{"formula": "Ta17Sb3Se4", "sg": "Cmm2, #35", "xc": "DFT-r2SCAN", "volume [Å³/atom]": 19.4}
{"formula": "Sb32O45", "sg": "R3m", "xc": "r2SCAN+rVV10", "formation energy [eV/atom]": -1.38}
{"formula": "Ho2Pt", "sg": "I4/mcm, #140", "case": "(312) surface, alternative slab cut", "xc": "DFT-r2SCAN", "work function [eV]": 3.07}
{"formula": "CaSn2As2", "sg": "R-3m, #166", "xc": "r2SCAN+rVV10", "formation energy [eV/atom]": -0.63}
{"formula": "La6MgAl3AsSe13", "sg": "P3, #143", "xc": "DFT-r2SCAN", "density [g/cm³]": 5.34, "energy above competing phases [meV/atom]": 52, "cohesive energy [eV/atom]": 4.82}
{"formula": "alpha-Bi2Te3", "xc": "r2SCAN+D4", "formation energy [eV/atom]": -0.27, "expt.": "formation enthalpy -77.4 kJ/mol (298 K)"}
{"formula": "GeAs2O7", "sg": "P1", "xc": "r2SCAN+rVV10", "electron effective mass [m_e]": 0.48}
{"formula": "SrNi7Si3", "sg": "P4/nmm, #129", "xc": "DFT-r2SCAN", "volume [Å³/atom]": 13.8}
{"formula": "Hg2GeTe2Se2", "sg": "C2, #5", "xc": "r2SCAN+rVV10", "volume [Å³/atom]": 29.6}
{"formula": "BaY4Ga5", "sg": "Cmcm, #63", "xc": "r2SCAN+rVV10", "formation energy [eV/atom]": -0.67}
{"formula": "LiAgAl6", "sg": "Fm-3m, #225", "xc": "RPA on RPBE's orbitals, for r2SCAN's lowest face", "surface energy by the RPA [J/m²]": 0.87}
{"formula": "NaLiSc2Te4", "sg": "R-3m, #166", "case": "(0001) surface", "xc": "r2SCAN+rVV10", "remark": "may be polar", "surface energy [J/m2]": 0.84}
{"formula": "HfFeSi2", "sg": "Pbam, #55", "xc": "DFT-r2SCAN", "largest atomic moment [μB]": 1.52, "magnetisation [T]": 0.00, "size of the spin polarisation at Fermi level [%]": 0.00, "lead of parallel spins over the best other order [meV per magnetic atom]": -15}
{"formula": "SnGe9Si6", "sg": "F-43m", "case": "(100) surface", "xc": "DFT-r2SCAN", "remark": "may be polar", "surface energy [J/m2]": 1.20}
{"formula": "stannite-type Cu2ZnGeS4", "xc": "B3LYP", "computed band gap [eV]": 1.74, "expt.": "band gap 2.25 eV (stannite, 300 K, direct)"}
{"formula": "K2La2AlNb2O10", "sg": "I4/mmm, #139", "case": "face: (0 0 1)", "xc": "DFT-r2SCAN", "mean surface energy of the equilibrium shape [J/m²]": 0.49, "share of the equilibrium shape on its main form of face [%]": 70, "flatness of the equilibrium shape": 4.3, "elongation of the equilibrium shape": 1, "sphericity of the equilibrium shape": 0.65, "formation energy of a 5 nm particle [eV per atom]": -3.043}
{"formula": "YGe6Te2", "sg": "R-3m, #166", "case": "(0001) surface", "xc": "DFT-r2SCAN", "surface energy [J/m2]": 0.05}
{"formula": "WIr7", "sg": "Fm-3m, #225", "xc": "DFT-r2SCAN", "magnetic moment [μB/atom]": 0.00}
{"formula": "CaLa2O2", "sg": "I4/mmm, #139", "xc": "DFT-PBEsol", "remark": "the magnetic order is undecided", "largest atomic moment [μB]": 0.21, "magnetisation [T]": 0.00, "size of the spin polarisation at Fermi level [%]": 0.00, "lead of parallel spins over the best other order [meV per magnetic atom]": 0.0}
{"formula": "ScTiTa2C3N", "sg": "P4/nmm", "xc": "DFT-r2SCAN", "shear modulus [GPa]": 212, "Young's modulus [GPa]": 508}
{"formula": "AgNbO3", "sg": "R-3, #148", "xc": "r2SCAN+rVV10", "bulk modulus [GPa]": 114}
{"formula": "Zr5ZnGe3", "sg": "P63/mcm, #193", "xc": "DFT-r2SCAN", "magnetic moment [μB/atom]": 0.00}
{"formula": "NaMgScGe2Se6", "sg": "P312, #149", "xc": "r2SCAN+rVV10", "computed band gap [eV]": 1.85}
{"formula": "KPb4V3O12", "sg": "P-3", "case": "(0001) surface", "xc": "DFT-r2SCAN", "ionization potential [eV]": 6.21}